Computed values

With r2SCAN+rVV10//rev-vdW-DF2, we obtain for Ir(acac)3 adsorbed on Ir(111) precovered with 3.7 NH per nm² (1.61 nm² cell, acac: acetylacetonate) (remark: the same calculation in rev-vdW-DF2 missed its lab check on clean surfaces; the search may have missed a lower arrangement of the layer; it binds differently on the clean surface) a change in adsorption energy from the clean surface (positive if weaker) of 1.59 eV. With one-shot HSE06 on r2SCAN+rVV10 orbitals and geometries, we obtain for a freestanding (001)-oriented Hf0.5Zr0.5O2 thin film 6 cation layers thick, cut from the ferroelectric orthorhombic Pca2_1 phase (polar axis c, Hf and Zr in alternate planes, 1×2 cell, with 2 × (OH⁻ added on the positive face and H⁺ added on the negative face), doped with 2 La for Hf and 1 O vacancy per 53 Å² cell, dopants in the outermost cation layer at the polarization's negative face) (remark: not checked against measurements; sensitive to the arrangement of H; the k-mesh can miss a band edge) an ionisation energy (polarization's positive face) of 7.23 eV, an ionisation energy (polarization's negative face) of 5.98 eV, an electron affinity (polarization's positive face) of 2.20 eV, an electron affinity (polarization's negative face) of 0.95 eV and a calculated band gap (counting any surface states) of 5.0 eV. Calculations on the (Vac(Si)–C(Si)) defect complex in low quartz (SiO2) (charge -4, C1 symmetry, local vibrational mode: the highest of 2, mainly a stretch of O-C) with RPBE at r2SCAN's lattice (remark: its lab check passed, but had no case like this; the structure may be metastable in r2SCAN) yield a harmonic wavenumber of 1735 cm-1. Calculations on adsorbed CuCl on the aluminum-terminated (001) surface of θ-phase CuAl2 already carrying 3.4 CH3CH(CH2)CH3 per square nanometer (1.46 nm² cell) with rev-vdW-DF2 (remark: the surface itself rearranges) yield a net Bader charge on the adsorbate of -1.10 e, a work function change on adsorption of 0.11 eV and a highest harmonic wavenumber of the adsorbate of 281 cm-1. With r2SCAN+rVV10 with HSE06 band edges, we obtain for the Na(i) defect in 2H-MoSe2 (P63/mmc) (remark: a lower state may be missing) a highest stable charge of 1 e and a lowest stable charge of 0.00 e. With r2SCAN with semicore states, we obtain for an O atom (bonded to 3 In and 1 Ga at 1.86 to 2.41 Å) in amorphous oxide with a metal composition of In:Ga:Zn = 2:2:1 (defect-free, quenched sample 8) (remark: such values missed their lab check; a learned potential made the glass) a quadrupole coupling C_Q of ¹⁷O of -2.95 MHz. Calculations on an ordered monolayer of the alkene C10H20 (Si-H* + R-CH=CH2 → Si-CH2CH2R*, R = octyl) on Si(111), with one H on each top Si atom with BEEF-vdW on rev-vdW-DF2 geometries (remark: this kind of calculation missed its lab check) yield a packing density with the lowest energy per molecule (out of 3.13, 3.91 and 5.21) of 3.91 molecules/nm². With PBEsol, we obtain for a foreign Si atom on the (0001) crystal face of Ru (P63/mmc) (unreconstructed, with the A step (close-packed, with a square microfacet), on the vicinal (01-19) surface with terraces 10.5 Å wide on average, between A and B steps in turn, one Si per 8.1 Å of step, with Si as an adatom on the terrace, in an hcp hollow) a height above the unrelaxed terrace of 1.65 Å and a shortest Si-Ru distance of 2.35 Å. Calculations on the W(i) defect in zinc-blende CdS (F-43m) with DD-RSH-CAM yield a distance from the W atom to its nearest neighbour, S (charge +4) of 2.31 Å, a distance from the W atom to its nearest neighbour, S (charge +3) of 2.38 Å, a distance from the W atom to its nearest neighbour, S (charge +2) of 2.30 Å and a distance from the W atom to its nearest neighbour, S (charge +1) of 2.35 Å. Calculations on Ni (Fm-3m) (in shear on (001) along [100], other stresses relaxed) with RPBE (remark: the same calculation in PBEsol missed its lab check) yield an ideal shear strength (first peak of the true stress) of 9.73 GPa. Calculations on SrNi2Ge (P63/mmc) with HSE06 (remark: not checked against measurements) yield a ballistic conductance per area (across the (0001) plane) of 0.211 ×10¹⁵ S/m², a ballistic conductance per area (across the (10-10) plane) of 0.873 ×10¹⁵ S/m², a ballistic conductance per area (across the (11-20) plane) of 0.861 ×10¹⁵ S/m², a ballistic conductance per area (across the (10-11) plane) of 0.830 ×10¹⁵ S/m² and a ballistic conductance per area (mean over all planes) of 0.698 ×10¹⁵ S/m². Calculations on the Ag(100) surface carrying 9.0 adsorbed chlorine atoms per nm², with no termination before adsorption (1.33 nm² cell) with RPBE//r2SCAN+rVV10 (remark: a rebuilt layer, which a real surface needn't reach; r2SCAN+rVV10 missed its lab check on level shifts) yield a work function of 5.62 eV and a change in work function from the unmodified surface of 1.57 eV.